Simulation summary

| Formula | Space group | Theory | Remark | net magnetic moment μ [μB/atom] |
|---|---|---|---|---|
| LaCuBi2 | Cmcm | r2SCAN | - | 0.00 |
| CaSc3Ge4 | Pmm2 | r2SCAN | - | 0.00 |
| AsClF4 | P1 | r²SCAN+rVV10 | - | 0.00 |
| NiTiNbSe6 | R3m | r²SCAN+rVV10 | - | 0.00 |
| LiBiO3 | R3c | r2SCAN | - | 0.00 |
| Ca2TiS4 | Cmm2 | r2SCAN | - | 0.00 |
| NdRh2In7 | P4/mmm | r2SCAN | 4f moments left out | 0.00 |
| ReSiN3 | P-3m1 | r²SCAN+rVV10 | - | 0.00 |
| Ni4SiP | Pmn2_1 | r2SCAN | - | 0.00 |
| W12HgC11 | P-6m2 | r2SCAN | - | 0.00 |
| Sr4PNI2 | P2/m | r2SCAN | - | 0.00 |
| Pt6In2Ga2B | R-3m | r2SCAN | - | 0.00 |
| Sc2NCl2 | R-3m | rev-vdW-DF2 | - | 0.00 |
| Cs2GeI4 | Fmm2 | r²SCAN+rVV10 | - | 0.00 |
| Li3BiO3 | P-3 | r²SCAN+D4 | - | 0.00 |
| SbO(AsO4) | P2_12_12_1 | r²SCAN+rVV10 | - | 0.00 |
| hexagonal close-packed Tc | - | PBE | - | 0.00 |
| Ra2Pt | Fm-3m | r²SCAN+rVV10 | - | 0.00 |
| SmAlO3 | R-3c | r2SCAN | 4f moments left out | 0.00 |
| TbHfNi2Sb2 | P-4m2 | r2SCAN | 4f moments left out | 0.00 |
| Pt2Ga3 | P-3m1 | r2SCAN | - | 0.00 |
| zircon-type LuVO4 | I4_1/amd | r2SCAN | - | 0.00 |
| W2TcSn | Fm-3m | r²SCAN+rVV10 | - | 0.00 |
| AlB2-type ThNi2 | - | PBE | - | 0.00 |
| Na2HfO3 | C2/m | HSE06 | - | 0.00 |
| YbPt2Si2 | I4/mmm | r2SCAN | - | 0.00 |
| KAs2F7 | P2_1/c | r²SCAN+rVV10 | - | 0.00 |
| Ba3La4O9 | R-3m | r2SCAN | - | 0.00 |
| Sr3NdNi4 | R-3m | r2SCAN | 4f moments left out; the magnetic order is undecided | 0.00 |
| Ca3NPo | Pm-3m | r²SCAN+rVV10 | the magnetic order is undecided | 0.05 |
| NiBe4Al | F-43m | BEEF-vdW | - | 0.00 |
| NaTaTe2 | P6_3/mmc | r²SCAN+rVV10 | - | 0.00 |